r2SCAN+rVV10 shifted to the HSE06 gap run on Sr3AsN (Pnma) finished: calculated onset above band gap = 0.16 eV, onset of direct absorption at 10 per μm = 2.81 eV, direct absorption at 589 nm = 2.8 per μm, efficiency of an ideal solar cell 0.5 μm thick by direct absorption = 24.3 %
r2SCAN+rVV10 shifted to the HSE06 gap run on orthorhombic InScBa2Te5 (Cmc21, #36) finished: calculated onset above band gap = 0.10 eV, onset of direct absorption at 10 per μm = 2.37 eV, direct absorption at 589 nm = 5.7 per μm, efficiency of an ideal solar cell 0.5 μm thick by direct absorption = 27.8 %